PdTlLiO4 (Imma)
functional: r²SCAN
distance between the nearest lithium and oxygen atoms: 1.89 Å
distance between the nearest palladium and oxygen atoms: 2.01 Å
distance between the nearest thallium and oxygen atoms: 2.25 Å

PuMnRbO6 (P312)
functional: r²SCAN
distance between the nearest manganese and oxygen atoms: 1.90 Å
distance between the nearest plutonium and oxygen atoms: 2.00 Å
distance between the nearest rubidium and oxygen atoms: 2.87 Å